Q: What does r²SCAN give for Y4RhAl12 (Im-3m)?
A: The Y 4d orbital occupancy per atom is 2.5, the EF-referenced center of mass of the occupied Y 4d partial DOS is -2.36 eV, the Rh 4d orbital occupancy per atom is 8.5, the EF-referenced center of mass of the occupied Rh 4d partial DOS is -3.08 eV, the Al 3p orbital occupancy per atom is 2.1 and the EF-referenced center of mass of the occupied Al 3p partial DOS is -3.14 eV.

Task: estimate the r2SCAN+U result for Cs₂F₁₂Fe₃Zn (C2/m).
Answer: Cs 5p orbital occupancy per atom 6.0, centre of gravity of the occupied Cs 5p states with respect to the top of the valence band -8.25 eV, Zn 3d orbital occupancy per atom 10, centre of gravity of the occupied Zn 3d states with respect to the top of the valence band -5.36 eV, Fe 3d orbital occupancy per atom 5.7 and centre of gravity of the occupied Fe 3d states with respect to the top of the valence band -6.47 eV

Task: estimate the r2SCAN+U+rVV10 result for AgBr₆MnNa₂ (P1).
Answer: Ag 4d orbital occupancy per atom 9.7, EF-referenced center of mass of the occupied Ag 4d partial DOS -3.09 eV, Mn 3d orbital occupancy per atom 5.2, EF-referenced center of mass of the occupied Mn 3d partial DOS -3.81 eV, Br 4p orbital occupancy per atom 5.6 and EF-referenced center of mass of the occupied Br 4p partial DOS -2.11 eV

Q: What does r2SCAN+U give for NiO₆Sc₂Ti (R3)?
A: The O 2p orbital occupancy per atom is 5.0 and the centre of gravity of the occupied O 2p states with respect to the top of the valence band is -2.30 eV.

Task: estimate the r²SCAN result for Ge₂O₇Pb₂Tl₂ (P3̄m1).
Answer: O 2p orbital occupancy per atom 5.0 and centre of gravity of the occupied O 2p states with respect to the top of the valence band -2.29 eV

Q: What does r²SCAN give for AgGe₂SrZn (I4̄m2)?
A: The Ge 4p orbital occupancy per atom is 3.6 and the EF-referenced center of mass of the occupied Ge 4p partial DOS is -2.89 eV.

Q: What does r2SCAN+U give for AgCl₈KPu₂ (P2/m)?
A: The K 3p orbital occupancy per atom is 6.0, the centre of gravity of the occupied K 3p states with respect to the top of the valence band is -12.25 eV, the Ag 4d orbital occupancy per atom is 9.9, the centre of gravity of the occupied Ag 4d states with respect to the top of the valence band is -1.64 eV, the Pu 6d orbital occupancy per atom is 1.7 and the Pu 5f orbital occupancy per atom is 5.2.

Task: estimate the r²SCAN result for BaPt₂Sc₂ (I4/mmm).
Answer: Ba 5p orbital occupancy per atom 6.0, EF-referenced center of mass of the occupied Ba 5p partial DOS -13.84 eV, Sc 3d orbital occupancy per atom 1.8, EF-referenced center of mass of the occupied Sc 3d partial DOS -2.43 eV, Pt 5d orbital occupancy per atom 9.1 and EF-referenced center of mass of the occupied Pt 5d partial DOS -3.80 eV

Q: What does r²SCAN give for B₅CdLaO₁₀ (P2₁/c)?
A: The La 5d orbital occupancy per atom is 1.1, the centre of gravity of the occupied La 5d states with respect to the top of the valence band is -2.86 eV, the La 4f orbital occupancy per atom is 0.2, the centre of gravity of the occupied La 4f states with respect to the top of the valence band is -1.92 eV, the Cd 4d orbital occupancy per atom is 9.9 and the centre of gravity of the occupied Cd 4d states with respect to the top of the valence band is -5.95 eV.

Q: What does r²SCAN give for CsBaCuF6 (C2/m)?
A: The Cs 5p orbital occupancy per atom is 6.0, the centre of gravity of the occupied Cs 5p states with respect to the top of the valence band is -4.79 eV, the Ba 5p orbital occupancy per atom is 5.9, the centre of gravity of the occupied Ba 5p states with respect to the top of the valence band is -8.96 eV, the Cu 3d orbital occupancy per atom is 8.8 and the centre of gravity of the occupied Cu 3d states with respect to the top of the valence band is -2.86 eV.

Task: estimate the r²SCAN result for Pt3AgB (C2/m).
Answer: Pt 5d orbital occupancy per atom 8.9, EF-referenced center of mass of the occupied Pt 5d partial DOS -3.47 eV, Ag 4d orbital occupancy per atom 9.9, EF-referenced center of mass of the occupied Ag 4d partial DOS -4.17 eV, B 2p orbital occupancy per atom 2.5 and EF-referenced center of mass of the occupied B 2p partial DOS -5.46 eV

Task: estimate the r²SCAN result for Fe₃RhZr₄ (Pmmm).
Answer: Zr 4d orbital occupancy per atom 3.1, EF-referenced center of mass of the occupied Zr 4d partial DOS -2.25 eV, Fe 3d orbital occupancy per atom 6.9, EF-referenced center of mass of the occupied Fe 3d partial DOS -1.71 eV, Rh 4d orbital occupancy per atom 8.3 and EF-referenced center of mass of the occupied Rh 4d partial DOS -3.20 eV

Q: What does r²SCAN give for Pd₈Ta (I4/mmm)?
A: The Ta 5d orbital occupancy per atom is 3.5, the EF-referenced center of mass of the occupied Ta 5d partial DOS is -3.47 eV, the Pd 4d orbital occupancy per atom is 9.3 and the EF-referenced center of mass of the occupied Pd 4d partial DOS is -2.84 eV.

Task: estimate the r2SCAN+rVV10 result for ErS₂Tl (R3̄m).
Answer: Tl 6s orbital occupancy per atom 1.9, centre of gravity of the occupied Tl 6s states with respect to the top of the valence band -4.65 eV, Tl 6p orbital occupancy per atom 0.9, Er 5d orbital occupancy per atom 1.8, S 3p orbital occupancy per atom 4.7 and centre of gravity of the occupied S 3p states with respect to the top of the valence band -2.68 eV

Task: estimate the r²SCAN result for Ga₅Ni₂Sc₄ (P2/m).
Answer: Sc 3d orbital occupancy per atom 1.9, EF-referenced center of mass of the occupied Sc 3d partial DOS -2.02 eV, Ni 3d orbital occupancy per atom 8.8, EF-referenced center of mass of the occupied Ni 3d partial DOS -2.17 eV, Ga 4s orbital occupancy per atom 1.2 and EF-referenced center of mass of the occupied Ga 4s partial DOS -6.45 eV

Task: estimate the r²SCAN result for Y2ScRhAl3Si2 (Amm2).
Answer: Al 3p orbital occupancy per atom 2.2, EF-referenced center of mass of the occupied Al 3p partial DOS -3.60 eV, Si 3p orbital occupancy per atom 3.1 and EF-referenced center of mass of the occupied Si 3p partial DOS -3.12 eV